First-principles data

With DFT-PBEsol, we obtain for the (001) surface plane of KAuI4 (P2_1/c) (t_film = 6.8 Å) an IP of 5.28 eV.
With DFT-r2SCAN, we obtain for a neutral Se-on-Ti antisite (Se_{Ti}) (site 1 of 3) in ZrTi3C2Se2 (P3m1) (periodic cell with 32 atoms) a calculated energy gap between occupied and unoccupied states of 0.000 eV.
With DFT-PBEsol, we obtain for a (100)-oriented slab of Ba2OHI (thickness t ≈ 12 Å (ordered-cell indices), Ca substitution at the outermost Ba sites) a calculated direct band gap of 3.367 eV.
Calculations on the (010) surface of Al2B2N3As (Cm) (6.6 Å film) with DFT-r2SCAN yield an E_vac − E_CBM of 3.34 eV.